1. Sc-Rh-Al-Sn compound Sc₃RhAl₃Sn₂ (P-62m, #189): PET-OMat-S (machine-learned potential) (remark: without LO-TO splitting) maximum zone-center phonon frequency (no LO-TO splitting) 345 cm^-1
2. titanium molybdenum silicide (TiMoSi) (Ima2, #46): PBEsol (remark: without LO-TO splitting) maximum zone-center phonon frequency (no LO-TO splitting) 472 cm^-1
3. Ti₂CSi MAX phase: HSE06 (remark: without LO-TO splitting) maximum zone-center phonon frequency (no LO-TO splitting) 658 cm^-1
4. TaNi2Al (Fm-3m): EAM (force field) (remark: without LO-TO splitting) maximum zone-center phonon frequency (no LO-TO splitting) 274 cm^-1